1. Mn5CrO8 [C2/m]: r2SCAN+U and HSE06 highest polar longitudinal frequency 703 cm-1
2. Zn(IO3)(OH) [Cc, No. 9]: r2SCAN and r2SCAN+rVV10 highest polar longitudinal frequency 3676 cm-1
3. strontium lithium aluminum nitride [P-1, No. 2]: r2SCAN highest polar longitudinal frequency 871 cm-1
4. double perovskite Sr2LuNbO6: r2SCAN highest polar longitudinal frequency 712 cm-1